- 27R-SiC (R3m), C vacancy, site 3a at 0 0 0.25: DFT-HSE06 transition level below conduction band (-1/-2) 0.06 eV
- cassiterite (SnO$_{2}$), point defect Br$_{O}$: r²SCAN with HSE06 band edges (remark: further charges may be stable) transition level below conduction band (+1/0) 0.02 eV
- ZnInGaO$_{4}$ (R3m, #160), point defect Li$_{i}$: r²SCAN with HSE06 band edges transition level below conduction band (+1/0) 0.03 eV